First-principles data

| compound | space group | case | method | remark | result |
|---|---|---|---|---|---|
| MgPb2S2Se | Imm2 | +1.5% biaxial strain in the (100) plane | HSE | - | calculated min. direct gap 1.710 eV |
| tetragonal ZrCo₂Si₂ | #139 | - | r²SCAN | doubtful: it includes the strain energy of another functional's geometry | formation enthalpy -0.77 eV/atom |
| trigonal SnSi₄C₃Ge₂ | #156 | at a pressure of 5 GPa | r²SCAN | - | density of states N(E) averaged over approximately EF ± 0.2 eV 0.132 states/eV per atom |
| Zr2Ti4NbN7 | R-3m | +1.5% biaxial strain in the (0001) plane, other dimensions held | GGA-PBE | - | mean nearest-neighbour distance 2.201 Å; distance from zirconium to the closest atom in its first coordination shell 2.263 Å; distance from zirconium to the furthest atom in its first coordination sphere 2.272 Å |
| rhombohedral Ag₇InO₄ | #166 | - | GGA-PBEsol | - | hole effective mass mh* harmonically averaged over directions 0.308 mₑ |
| orthorhombic ordered Cd₀.₄Zn₀.₆O | #44 | - | SevenNet-l3i5 (machine-learned potential) | - | V/N 14.1 Å3/atom |
| CdI₂ | - | sheet | rSCAN | - | calculated E_gap 2.91 eV |
| trigonal HfGeSi₂O₈ | #156 | - | revTPSS | - | hole effective mass mh* harmonically averaged over directions 1.725 mₑ |
| tetragonal ordered Sc₀.₅Ga₀.₅N | #123 | in the unit cell of ScInN₂ | GGA-PBE | doubtful | density of states N(E) averaged over approximately EF ± 0.2 eV 0.056 states/eV per atom |
| trigonal ordered In₀.₅Al₀.₅N | #156 | under biaxial strain of -1% in the (101̄0) plane | LDA | - | V/N 12.5 Å3/atom |
| WMo3Se8 | P-6m2 | - | rev-vdW-DF2 | - | electron effective mass m* 0.56 mₑ |
| IrO2 | P42/mnm | - | LDA | - | stiffness matrix element C33 728.9 GPa; stiffness matrix element C44 116.4 GPa |